- antifluorite Mg2Ge (Fm-3m), P dopant on a Mg site (PMg), 1 in 16: MACE-MPA-0 (machine-learned potential) substitution energy E_sub 2.02 eV
- orthorhombic Mg2LaPt2 (Fmmm): HSE06 hybrid DFT computed E_gap 0.00 eV
- hexagonal Y2AuCuSi2 (11-20) surface (P-6m2), 8.3 Å film: HSE06 hybrid DFT computed E_gap 0.00 eV
- monoclinic AsSe2 (C2/m), freestanding sheet, 2 layers: rVV10 conduction-band effective mass 0.25 m_e
- orthorhombic Ca2CoNiN2 (Pmmm), neutral N vacancy (VN) (next to 2 Ni), 24-atom cell, from the pure elements: MACE-MPA-0 (machine-learned potential) E_form 2.85 eV
- Y4SnPTe2 (P2/m), neutral P-on-Te antisite (site 2 of 2), 32-atom cell: DFT (PBEsol) N(E) within ~0.4 eV of EF 0.313 states/eV per atom
- monoclinic Si (001) surface (C2/m), 12.5 Å film, hydrogen-capped: r2SCAN meta-GGA electron affinity χ 3.72 eV
- cubic ZrAu2Al (110) surface (Fm-3m), 7.0 Å film: r2SCAN meta-GGA average nearest-neighbour interatomic distance 2.821 Å, slab thickness between the outermost nuclei 4.683 Å, minimum distance between any two atoms 2.815 Å
- CuSbTe (Pnma), (110) surface, 8.2 Å film: HSE06 hybrid DFT computed E_gap 1.01 eV
- MgTi3O6, slab model of the (11-20) surface, about 8 Å thick (on the ordered crystal's own axes), with Se for the outermost O: DFT (PBEsol) ionization potential (IP) 5.14 eV
- orthorhombic TaW3Se8 (Imm2), Br dopant on a Se site (BrSe) (site 4 of 4), 1 in 16: r2SCAN meta-GGA N(E) within ~0.4 eV of EF 0.184 states/eV per atom
- Ti5Co6Cu (C2/m), neutral Co vacancy (14-fold site), 24-atom cell, from the pure elements: PET-OMat-S (machine-learned potential) E_form 1.14 eV